gaseous LuI3, name: lutetium triiodide / ωB97M-V//ωB97X-D3(BJ) (remark: not checked against measurements) / IP_vert: 9.65 eV / adiabatic ionization energy (AIE): 9.19 eV / adiabatic electron affinity (EA_a): 1.69 eV
NH2 adsorbed on GaN(0001), with NH2 on three in four of the top Ga atoms and NH3 on the rest, undissociated, 0.95 molecules/nm² / RPBE-D3//r2SCAN+rVV10 (remark: not checked against measurements; the slab has an unscreened polarization field) / E_ads (negative for stable adsorption): -0.30 eV
gas-phase dissociation GaH(OMe)⁺ → GaH + OCH3⁺ (rearranged) / ωB97M-V//ωB97X-D3(BJ) (remark: not checked against measurements) / fragmentation energy at 0 K: 2.32 eV
gas-phase dissociation Htfac → CH3C(O)CHCCF3 + OH, parent molecule: trifluoroacetylacetone (enol) / PBE0-D3(BJ)//ωB97X-D3(BJ) (remark: not checked against measurements) / bond dissociation energy at 0 K: 5.13 eV
CoAl [Pm-3m], bound C–vacancy pair, with the vacancy on the Co site,, C coordinated by 1 Co and 4 Al / DFT (r2SCAN) (remark: not checked against measurements; run without spin, though r2SCAN would give the crystal moments) / binding energy of interstitial carbon to the vacancy excluding ZPE (positive for attraction): 0.40 eV / interstitial C–vacancy binding energy including zero-point energy (positive = attractive): 0.44 eV
structurally amorphous LiAl, melt-quench model / DFT (PBEsol) (remark: a learned potential made the glass) / ρ: 1.63 g/cm³ / volume change from the Fd-3m crystal with as many atoms (uncertain by 0.5 points or more): 8.4 %
Al_Ru defect 0.3 Å below the Ru(10-11) surface / rev-vdW-DF2 / vertical offset of Al above the highest atoms of the clean substrate: -0.13 angstrom / off-site displacement of Al: 0.17 angstrom / minimum Al–Ru interatomic distance: 2.64 angstrom / net Bader charge of Al: 1.46 e / Δr_max (host atoms): 0.08 angstrom
amorphous indium gallium oxide with an atomic In:Ga ratio of 1:5, O atom (bonded to 1 In and 2 Ga; 3.47 Å from the defect) at interstitial H (charge +1; as a hydroxyl; nearest metals Ga at 2.3 Å, Ga at 2.4 Å, Ga at 2.5 Å, Ga at 2.8 Å and Ga at 3.4 Å) / LAK on r2SCAN geometries (remark: such values missed their lab check; a learned potential made the glass; includes a lasting rearrangement of the glass) / ¹⁷O NMR quadrupolar coupling parameter C_Q: 3.98 MHz